Task: estimate the PET-MAD-S 1.6 (machine-learned potential) result for ordered Hf0.25Ti0.75O2 in Immm (+1.6% strain applied along the [100] axis).
Answer: average volume per atom 11 Å³/atom

Task: estimate the PBEsol result for ZrPtAl in P-62m (-2% strain applied along the [1-100] axis).
Answer: computed VBM–CBM gap 0.0 eV